{"compound": "RhAuGa3", "space_group": "No. 12", "system": "(110)-oriented surface, 13.1 Å thick", "method": "HISS", "calculated bandgap energy [eV]": 0.00}
{"compound": "Hf5TaC6", "system": "(010) film, t_film ≈ 15 Å, surface ∥ parent {110}_cubic", "method": "HISS", "calculated bandgap energy [eV]": 0.00}
{"compound": "Y2CBr2", "space_group": "No. 166", "system": "sheet, number of layers: 2", "method": "TASK", "calculated bandgap energy [eV]": 1.69}
{"compound": "Sc2GaSn3", "system": "(001) film, approximately 8 Å thick, indexed in the ordered unit cell, with Al on the outermost Sn sites", "method": "HISS+SOC", "calculated bandgap energy [eV]": 0.00}
{"compound": "Mg3PtPd", "system": "(001) film, about 9 Å thick ({110} on the underlying tetragonal axes), with Ag for the outermost Mg", "method": "DFT (r2SCAN)", "calculated bandgap energy [eV]": 0.00}
{"compound": "Pd3In2As", "space_group": "No. 36", "method": "DFT-PBEsol", "calculated bandgap energy [eV]": 0.00}
{"compound": "AlSb", "space_group": "No. 8", "measured": "AlSb (zincblende, F-43m): band gap = 1.58 eV (300 K)", "method": "hybrid DFT (HSE06)", "calculated bandgap energy [eV]": 0.00}
{"compound": "Fe4Pd4Ni", "space_group": "I4/mmm", "system": "(001) surface, 3.6 Å film", "method": "HISS", "calculated bandgap energy [eV]": 0.00}